DFT-r2SCAN predicts that a MnNbGe(101̄1) slab in #189 has a surface energy σ of 2.10 J m-2.

DFT-r2SCAN predicts that ZrY₃O in #221 has a ρ of 5.32 g/cm³, an energy above the convex hull of competing phases of 127 meV/atom, a cohesive energy per atom of 5.34 eV per atom and a D(EF) of 0.73 per eV per atom.

DFT-r2SCAN predicts that Al₃ZnCu₆ in #156 has a net spin moment of 0.00 μB per atom.

DFT-r2SCAN gives PbIn₆Ni₃ in #59 a ρ of 8.87 g/cm³, an energy above the convex hull of competing phases of 84 meV/atom, a cohesive energy per atom of 3.21 eV per atom and a D(EF) of 0.40 per eV per atom.

r2SCAN+rVV10 predicts that CdLi₂Cl₄ in #74 has a cell volume per atom of 21.1 Å3/atom.

DFT-r2SCAN predicts that GaIn₂TlSe₄ in #23 has a ρ of 6.18 g/cm³, an energy above the convex hull of competing phases of 62 meV/atom and a cohesive energy per atom of 3.10 eV per atom.

DFT-r2SCAN predicts that ZnCaSi₂P₄ in #82 has a calculated Eg of 1.35 eV.

DFT-r2SCAN gives Ca4Zn3Si in Pmm2 a ΔEf of -0.34 eV per atom.

r2SCAN0 predicts that NaCa7(O2)8 in P1 (remark: the magnetic order is undecided) has a net spin moment of 0.04 μB per atom.

a hydrogen-like model (on r2SCAN+rVV10's band mass) predicts that the As self-interstitial (Asᵢ) in ordered InSb₀.₁₂₅As₀.₈₇₅ in #216 (remark: a hydrogen-like estimate) has a donor level below the CBM of 0.00 eV.

DFT-HSE06 gives TiGdSbO₆ in #149 a calculated direct band gap of 4.75 eV.

the study of a defect (r2SCAN, along one configuration coordinate) gives Sb replacing Ti (Sb_Ti) in defect spinel Ti₃Zn₂O₈ a FWHM of the defect emission band at room temperature of 0.58 eV and a defect Huang-Rhys factor S of 9.8.